NaBrO2·3H2O (P-1)
functional: r2SCAN+rVV10
vibrational Helmholtz free energy at 50 K: 176 meV/atom
vibrational Helmholtz free energy at 100 K: 174 meV/atom
vibrational Helmholtz free energy at 200 K: 165 meV/atom
vibrational Helmholtz free energy at 298 K: 150 meV/atom
vibrational Helmholtz free energy at 600 K: 76 meV/atom
vibrational Helmholtz free energy at 1000 K: -64 meV/atom

monoclinic CaMg2Ga2N4 (Cm)
functional: r2SCAN
vibrational Helmholtz free energy at 50 K: 69 meV/atom
vibrational Helmholtz free energy at 100 K: 68 meV/atom
vibrational Helmholtz free energy at 200 K: 60 meV/atom
vibrational Helmholtz free energy at 298 K: 45 meV/atom
vibrational Helmholtz free energy at 600 K: -36 meV/atom
vibrational Helmholtz free energy at 1000 K: -198 meV/atom

tetragonal Ba2ZnS2F2 (P-4m2)
functional: r2SCAN
vibrational Helmholtz free energy at 50 K: 32 meV/atom
vibrational Helmholtz free energy at 100 K: 28 meV/atom
vibrational Helmholtz free energy at 200 K: 10 meV/atom
vibrational Helmholtz free energy at 298 K: -19 meV/atom
vibrational Helmholtz free energy at 600 K: -151 meV/atom
vibrational Helmholtz free energy at 1000 K: -385 meV/atom

monoclinic Cu2InAlSe2S2 (C2)
functional: r2SCAN
vibrational Helmholtz free energy at 50 K: 34 meV/atom
vibrational Helmholtz free energy at 100 K: 30 meV/atom
vibrational Helmholtz free energy at 200 K: 11 meV/atom
vibrational Helmholtz free energy at 298 K: -19 meV/atom
vibrational Helmholtz free energy at 600 K: -152 meV/atom
vibrational Helmholtz free energy at 1000 K: -387 meV/atom

TaSe3 (P21/m)
functional: r2SCAN+rVV10
vibrational Helmholtz free energy at 50 K: 29 meV/atom
vibrational Helmholtz free energy at 100 K: 25 meV/atom
vibrational Helmholtz free energy at 200 K: 6 meV/atom
vibrational Helmholtz free energy at 298 K: -25 meV/atom
vibrational Helmholtz free energy at 600 K: -161 meV/atom
vibrational Helmholtz free energy at 1000 K: -401 meV/atom

tetragonal Al2SiS (I-42d)
functional: r2SCAN
vibrational Helmholtz free energy at 50 K: 51 meV/atom
vibrational Helmholtz free energy at 100 K: 50 meV/atom
vibrational Helmholtz free energy at 200 K: 39 meV/atom
vibrational Helmholtz free energy at 298 K: 19 meV/atom
vibrational Helmholtz free energy at 600 K: -80 meV/atom
vibrational Helmholtz free energy at 1000 K: -269 meV/atom

tetragonal ErBi2O4I (P4/mmm)
functional: r2SCAN
vibrational Helmholtz free energy at 50 K: 45 meV/atom
vibrational Helmholtz free energy at 100 K: 41 meV/atom
vibrational Helmholtz free energy at 200 K: 24 meV/atom
vibrational Helmholtz free energy at 298 K: -2 meV/atom
vibrational Helmholtz free energy at 600 K: -122 meV/atom
vibrational Helmholtz free energy at 1000 K: -338 meV/atom

C6H8N2 (P21/c)
functional: r2SCAN+rVV10
vibrational Helmholtz free energy at 50 K: 226 meV/atom
vibrational Helmholtz free energy at 100 K: 225 meV/atom
vibrational Helmholtz free energy at 200 K: 220 meV/atom
vibrational Helmholtz free energy at 298 K: 211 meV/atom
vibrational Helmholtz free energy at 600 K: 169 meV/atom
vibrational Helmholtz free energy at 1000 K: 78 meV/atom